- Sr2ZrTiO6 (strontium zirconium titanium oxide) [Fm-3m, cubic]: B3LYP calculated band gap E_g 4.32 eV
- beta-Ge3N4, (0001) facet, film thickness 7.7 Å: PBE calculated band gap E_g 0.72 eV
- Hg3CdI3Br5 [Pmm2, orthorhombic]: HSE06@PBE calculated band gap E_g 2.12 eV
- Th-Cd compound Th2Cd [I4/mcm, tetragonal]: r2SCAN+SOC calculated band gap E_g 0.00 eV